First-principles data

Sc2MoS (R-3m) by HSE06 (remark: without LO-TO splitting) -> top optical phonon 330 cm⁻¹
rhombohedral In2Ga2Al3Sb7 (R3m) by PET-OMat-S (machine-learned potential) (remark: without LO-TO splitting) -> top optical phonon 310 cm⁻¹
rhombohedral In6AlSb7 (R3) by vdW-DF3-opt1 (remark: without LO-TO splitting) -> top optical phonon 286 cm⁻¹
orthorhombic NiAu2Cu5 (Pmmm) by PET-OMat-S (machine-learned potential) (remark: without LO-TO splitting) -> top optical phonon 239 cm⁻¹